DFT results

(10-11)-oriented HfSrTeO<sub>6</sub> surface [P312] | r²SCAN (remark: may be polar) | surface energy: 1.0 J/m²
NaRb<sub>2</sub>AsCl<sub>6</sub> [Fm-3m] | r²SCAN+rVV10 | calculated band gap: 3.4 eV
Ca<sub>2</sub>Bi<sub>2</sub>O<sub>7</sub> (calcium bismuth oxide) [Fd-3m] | r²SCAN | density: 6.50 g/cm³ | cohesive energy: 4.44 eV/atom | states at Fermi level: 0.229 per eV per atom
Sm5NiBi2 [Pbam], (100) surface, no spin | r²SCAN | work function: 2.8 eV
(10-10)-oriented intermetallic YNi<sub>4</sub>Zn surface [P6<sub>2</sub>22] | RPBE | adsorption energy of H by RPBE: -0.81 eV | adsorption energy of N by RPBE: -0.68 eV | adsorption energy of H less that of N by RPBE: -0.12 eV
La<sub>3</sub>Ga<sub>2</sub>Se<sub>7</sub> (lanthanum gallium selenide) [P2<sub>1</sub>] | r²SCAN+rVV10 | bulk modulus: 52 GPa
Bi<sub>2</sub>Ga<sub>6</sub>Ir<sub>4</sub>Rh<sub>4</sub>Ba [P4/mmm] | r²SCAN | shear modulus: 51 GPa | Young's modulus: 133 GPa
NiRuP<sub>2</sub> (nickel ruthenium phosphide) [Pmn2<sub>1</sub>] | r²SCAN | volume: 13 Å³ per atom
Ca<sub>9</sub>W<sub>2</sub>O<sub>9</sub> (calcium tungsten oxide) [P4/nmm] | r²SCAN | volume: 14 Å³ per atom
ZrCu2Cd [Fm-3m] | r²SCAN | energy of formation: -0.2 eV per atom
Ca4MgSn3 [I4/mcm], (321) surface | r²SCAN | work function: 3.3 eV
InTaF<sub>8</sub> (indium tantalum fluoride) [Cmmm] | r²SCAN+rVV10 | net moment: 0.0 μB per atom